the bond-breaking step that turns adsorbed Al(C<sub>2</sub>H<sub>5</sub>)Cl<sub>2</sub> into adsorbed Al(C<sub>2</sub>H<sub>5</sub>)Cl plus chlorine adatom on Al/Sc-terminated Al<sub>3</sub>Sc(111) was studied in optB88-vdW//rev-vdW-DF2 (remark: this method puts whole depositions too far uphill), where its ΔE of reaction with adsorbates at infinite separation equals -0.16 eV. Within rev-vdW-DF2, the splitting of surface-bound Al(CH<sub>3</sub>) into one aluminum adatom and adsorbed CH<sub>3</sub> on the (111) face of molybdenum (remark: this method missed its lab check) is found to have a transition-state energy relative to the adsorbed reactant of 0.26 eV. Within PBEsol ΔSCF on r²SCAN+rVV10 geometries, a surface O atom (bonded to Si, and to Si of the adsorbate; 0.1 Å above the adsorbate-free surface's top heavy atom) beside the adsorbed product of the step O-SiH(NMe2)2* → O-SiH(NMeCH2)* + HNMe2 (earlier: SiH(NMe2)3 binds at O-H and loses NMe2 as HNMe2) on hydroxylated α-cristobalite SiO<sub>2</sub>(101) (single silanols, 4.9 OH/nm²) (θ = 0.61 nm⁻²) (remark: its lab check passed, but had no case like this; the product may have lower forms) is found to have an O 1s BE (vs. E<sub>vac</sub> of the adsorbate-free surface, one-point calibration to experiment) of 538.23 eV and an E<sub>B</sub>(O 1s) − E<sub>B</sub>(substrate O 1s) of 0.29 eV. An ordered monolayer of the phosphonic acid C8H19O3P (R-PO(OH)2 → RPO3H* + ½ H2, R = octyl) on bare (0001)-oriented cobalt surface (4.76 molecules/nm², 1 per cell) was studied in optB88-vdW on rev-vdW-DF2 geometries (remark: this kind of calculation missed its lab check; such changes were mostly too negative; noisy by about 0.05 eV), where its ΔWF upon coating equals -1.66 eV. La substituting for Ga (La<sub>Ga</sub>) in rhombohedral indium gallium zinc oxide (space group R3m) (ordered structure, neutral charge state, defect concentration 1×10²⁰ cm⁻³) was studied in r²SCAN + T-matrix and Boltzmann transport (remark: this method missed its lab check; the real, disordered material conducts heat much less well), where its mean rate of pure mass-difference scattering of phonons by defects at 0.5 THz equals 0.0057 ns⁻¹, its mean rate of pure mass-difference scattering of phonons by defects at 1 THz equals 0.095 ns⁻¹, its mean rate of pure mass-difference scattering of phonons by defects at 1.5 THz equals 0.57 ns⁻¹, its mean rate of pure mass-difference scattering of phonons by defects at 2 THz equals 2.0 ns⁻¹, its mean rate of pure mass-difference scattering of phonons by defects at 3 THz equals 4.7 ns⁻¹ and its mean rate of pure mass-difference scattering of phonons by defects at 4 THz equals 36 ns⁻¹. the Σ3 (552)/(112)[1-10] asymmetric tilt grain boundary in fcc Al was studied in PBEsol + Landauer transport (remark: the same calculation in r2SCAN missed its lab check), where its Sharvin-corrected specific resistance equals 0.201 fΩ m², its average reflection probability R for electrons incident from the (552) grain equals 21.9 %, its average reflection probability R for electrons incident from the (112) grain equals 23.8 % and its Landauer G/A equals 1.138 ×10¹⁵ S/m². Within DFT-r2SCAN, Gd-doped wurtzite Al<sub>0.67</sub>Sc<sub>0.33</sub>N with Gd on 2.08% of cation sites (fully relaxed, one Al<sub>31</sub>Sc<sub>16</sub>GdN<sub>48</sub> SQS, lowest unconstrained polarization switching pathway found for 48 f.u.) (remark: not checked against measurements) is found to have a ferroelectric switching barrier of 63.0 meV per formula unit. Within PBE0-D3(BJ)//ωB97X-D3(BJ), the gas-phase dissociation BCl(OMe) → BCl + OCH3 (remark: not checked against measurements) is found to have a BDE at 0 K of 4.27 eV.